With DFT-r2SCAN, we obtain for Sc3Hf4TiN8 (R-3m, rhombohedral) a colour CIELAB (L*) of 87, a colour CIELAB (a*) of -5, a colour CIELAB (b*) of 72 and a colour CIELAB (C*) of 72.
With DFT-r2SCAN, we obtain for La3AgIn12 (P4/mmm) a colour CIELAB (L*) of 89, a colour CIELAB (a*) of 1, a colour CIELAB (b*) of 2 and a colour CIELAB (C*) of 2.
Calculations on LaPd2Ga (Pnma, orthorhombic) with DFT-r2SCAN yield a colour CIELAB (L*) of 78, a colour CIELAB (a*) of 0.00, a colour CIELAB (b*) of 4 and a colour CIELAB (C*) of 4.
With r2SCAN+rVV10, we obtain for La4PtPTe2 (P2/m, monoclinic) a colour CIELAB (L*) of 59, a colour CIELAB (a*) of -3, a colour CIELAB (b*) of -6 and a colour CIELAB (C*) of 7.
Calculations on VIr2Pd (Ama2, orthorhombic) with DFT-r2SCAN yield a colour CIELAB (L*) of 86, a colour CIELAB (a*) of -1, a colour CIELAB (b*) of -2 and a colour CIELAB (C*) of 2.
Calculations on Ba5Au6 (Cmmm, orthorhombic) with DFT-r2SCAN yield a colour CIELAB (L*) of 70, a colour CIELAB (a*) of 8, a colour CIELAB (b*) of 5 and a colour CIELAB (C*) of 10.
Calculations on CoRh4CuGa2 (P4/mmm) with DFT-r2SCAN yield a colour CIELAB (L*) of 81, a colour CIELAB (a*) of 0.00, a colour CIELAB (b*) of 2 and a colour CIELAB (C*) of 2.
With DFT-r2SCAN, we obtain for Zr2Pt4Al3 (Cmce, orthorhombic) a colour CIELAB (L*) of 75, a colour CIELAB (a*) of 5, a colour CIELAB (b*) of 3 and a colour CIELAB (C*) of 6.